First-principles data

PBE+D3(BJ) run on PbMgO₂ (P4mm), 2D sheet, 2 layers thick finished: mean nearest-neighbour (NN) spacing = 2.098 Å, thickness between the outermost atoms = 6.030 Å, average layer spacing d_avg = 4.454 Å
DFT-PBE run on K₃Cl₂Br (Immm), (001) slab, 13.8 Å thin film finished: mean nearest-neighbour (NN) spacing = 3.157 Å, distance between the top and bottom atomic planes of the slab = 11.35 Å, shortest interatomic distance = 3.130 Å
DFT-r2SCAN run on NiPdGeSi (P2₁), (001) slab, 11.1 Å thin film finished: mean nearest-neighbour (NN) spacing = 2.369 Å, distance between the top and bottom atomic planes of the slab = 9.876 Å, shortest interatomic distance = 2.314 Å
DFT-PBEsol run on Ta₂C (tantalum hemicarbide) (Pbcn), (001) slab, 8.1 Å thin film finished: mean nearest-neighbour (NN) spacing = 2.114 Å, distance between the top and bottom atomic planes of the slab = 6.633 Å, shortest interatomic distance = 2.076 Å